According to r2SCAN with semicore states, a Zn atom (bonded to 4 O at 1.89 to 2.06 Å) in melt-quenched amorphous InGaZnO₄ (quench rate 270 K/ps) (pristine structure from quench run 8) (remark: such values missed their lab check; a learned potential made the glass) has a quadrupole coupling C_Q of ⁶⁷Zn of -24.2 MHz.